DFT results

At the harmonic transition-state theory on rev-vdW-DF2 level, the reaction SiH3CH3* → CH3* + SiH3* on Si-terminated CoSi2(111) precovered with 5.4 CH3 per nm² (1.12 nm² cell) (remark: this method missed its lab check on clean surfaces' barriers; the surface itself rearranges) shows a log10 of the forward rate constant in s⁻¹ (200 °C) of -7.7, a log10 of the forward rate constant in s⁻¹ (300 °C) of -4.5, a log10 of the forward rate constant in s⁻¹ (400 °C) of -2.1 and a log10 of the reaction probability per collision from the gas (300 °C, if the layer doesn't block it) of -16.7.
According to RPBE-D3//r2SCAN+rVV10, Si(OEt)4 adsorbed on fluorinated bixbyite In2O3(111), with 3.4 bridging F per nm² (coverage 0.56 per nm², intact) (remark: not checked against measurements; a bond of the surface opens) has an adsorption energy (negative if bound) of -1.23 eV.
According to r2SCAN on HSE06 geometries, the hafnium-vacancy pair (HfLa–VLa) in hexagonal lanthanum(III) oxide (P-3m1) (charge +1, spin 1/2, about C1 symmetry, nucleus: La with 7 O at 2.28 to 2.80 Å, 4.0 Å from the atom with the most spin) (remark: a lower, rearranged state exists) has a net spin on the atom (in its Voronoi cell) of -0.001 electrons.
At the ωB97M-V/SMD//B3LYP-D4 level, Ge-H oxidation of Ge(GeH3)F2-H (Ge cluster model) by CH3COOOH(aq) (3 additional explicit water molecules, 1 M etchant, stepwise oxidation) (remark: this method missed its lab check) shows an electronic energy of the reactant complex relative to the separated reactants of -31.8 kJ/mol, an electronic energy of the first transition state relative to the separated reactants (Ge-O forms and H transfer) of -14.9 kJ/mol, an electronic energy of the intermediate relative to the separated reactants (adduct) of -14.7 kJ/mol and an electronic energy of the product complex relative to the separated reactants of -431.1 kJ/mol.
At the r2SCAN-D4//ωB97X-D3(BJ) level, the gas-phase dissociative electron attachment e⁻ + SeH(OSiMe3) → Se(OSiMe3)⁻ + H (remark: not checked against measurements) shows a thermochemical threshold energy at 0 K of 0.95 eV.
According to HSE06, a defect pair of antisite silicon on the carbon sublattice and a substitutional vanadium impurity at the silicon site in 4H-silicon carbide (4H polytype, charge +2, spin 1/2, on the hexagonal site of C and the hexagonal site of Si, about Cs symmetry, nucleus: Si with 4 C at 1.86 to 1.93 Å and 1 V at 2.64 Å, 2.64 Å from the atom with the most spin) (remark: the isotropic part lacks core polarization) has an isotropic ²⁹Si hyperfine coupling a of -7.02 MHz and an axial ²⁹Si hyperfine coupling b (A∥ = a + 2b) of 0.33 MHz.
At the HSE06 level, a substitutional iron impurity at the gallium site (FeGa) in CuAu-I ordered In0.5Ga0.5As (chemically ordered alloy, most stable configuration at every charge state) (remark: not checked against measurements) shows a lowest principal value of the elastic dipole (positive if it expands the crystal) (charge -1, Fermi level at the valence band top) of -0.1 eV, a middle principal value of the elastic dipole (positive if it expands the crystal) (charge -1, Fermi level at the valence band top) of -0.1 eV and a highest principal value of the elastic dipole (positive if it expands the crystal) (charge -1, Fermi level at the valence band top) of 0.9 eV.
According to r2SCAN+rVV10, the reaction O-GaMe2* + O3 → O-GaMe(OOOMe)* (oxidant's insertion; following O-H* + GaMe3 → O-GaMe2* + CH4; the grafted Ga is bonded to one O and one OH of the surface) on hydroxylated α-cristobalite SiO2(101) with 4.9 single silanols per nm² (1.63 nm² supercell) (remark: the saddle covers only a later part of the step; the saddle may be that of another motion) has a Bader charge of the reacting Ga atom at the transition state of 1.72 e and a Bader charge of the reacting C atom at the transition state of -0.10 e.